When the elementary step NH₃* → NH₂* + H* on Cl-covered Ir(111) with 7.8 preadsorbed Cl atoms per nm² (in-plane cell area 1.03 nm²) is calculated with r2SCAN+rVV10//rev-vdW-DF2 (remark: the same calculation in rev-vdW-DF2 missed its lab check on clean surfaces' barriers; the layer rearranges into a higher form than its reference, and a lower one may exist; the search may have missed a lower arrangement of the layer), the reaction barrier measured from the adsorbed reactant is 2.13 eV, the Ea of the reverse step, with the products adsorbed apart as the reference is 0.59 eV, the ETS − E(gas-phase reactant) is 0.34 eV and the TS energy shift, covered minus clean surface, gas-referenced is 0.41 eV.